Q: What does r²SCAN+D3(BJ)-ATM give for the (010) face of monoclinic BiAlTe$_{3}$ [P2$_{1}$/m] (film thickness 12.4 Å)?
A: The electron affinity is 4.11 eV.

Q: What does r²SCAN give for the (110) face of orthorhombic InCu$_{3}$O$_{2}$ [Cmce] (film thickness 9.2 Å)?
A: The electron affinity is 3.89 eV.